Calculated properties

Rh5AgSn2 [C2/m] | DFT-r2SCAN | B_0: 196 GPa
NaHgVO4 [Imma] | r²SCAN+U | cell volume per atom: 13 Å³/atom
beta-cristobalite-type germanium dioxide(310) surface [I-42d] | DFT-r2SCAN | specific surface energy: 1.0 J m⁻²
RuTeS [P21/c] | r²SCAN+rVV10 | total magnetic moment per atom: 0.0 μB per atom
AlP [P2/m] | DD-r²SCANH | offset of the lowest direct gap above the band gap computed with DD-r²SCANH: 0.12 eV
SbAsSeS2 [P21/c] | r²SCAN+D4 | theoretical smallest direct gap: 2.05 eV
BeGa23Nb5PO48 [P1] | DFT-HSE06 | theoretical electronic band gap: 1.0 eV
KTaMo2Se6 [P-62m] | r²SCAN+rVV10 | total magnetic moment per atom: 0.0 μB per atom